When C_O + H near the interface of amorphous HfO2 on amorphous InGaZnO4 (0.9 angstroms inside the InGaZnO4 (amorphous) from interface 1) is calculated with HSE06 (remark: one site in one model; includes a wider rearrangement of the stack; an unsure charge correction; not checked against measurements), the H binding energy relative to interstitial H 5.8 Å into a-InGaZnO4, positive if bound, EF at the CBM of a-InGaZnO4 is -0.87 eV.